We ran VASP (PBE) on the (001) surface of Ge-containing Si at −1.5% strain and a relative Cl chemical potential of −0.08 eV and found that its surface energy per unit area is 0.415 J m⁻², its clearing chemical potential is -0.842 eV, its mean surface stress τ is 0.162 N/m, its margin to a phase boundary is 0.76 eV and its segregation energy E_seg is -0.0480 eV.